Calculated properties

O vacancy with added NH near the interface of monoclinic HfO2(001) on amorphous SiO2, 2.0 Å into the amorphous SiO2 from interface 1 by TASK (remark: one site in one model; shallow levels aren't counted; includes a wider rearrangement of the stack; a more oxidized form may be more stable) -> stable charge with the Fermi level at the VBM of monoclinic HfO2 4 e, stable charge with the Fermi level at the CBM of monoclinic HfO2 0.00 e